LaLu2Zn in P4mm, on the lattice of LaSc2Zn / HSE03+SOC / computed bandgap energy: 0.0 eV